Computed values

Compound & Symmetry & Case & Theory & Volume [Å^3/atom] \\
\hline
rhombohedral Co2Cu3 & R-3m & - & EAM (force field) & 11.5 \\
trigonal CSi3 & P3m1 & - & PET-OMAD-S (machine-learned potential) & 14.5 \\
orthorhombic Al3TaO7 & C222_1 & - & PBEsol & 10.0 \\
orthorhombic AlIn3Sb2Bi2 & Fmm2 & -1% uniaxial strain along [010] & PBE & 29.6 \\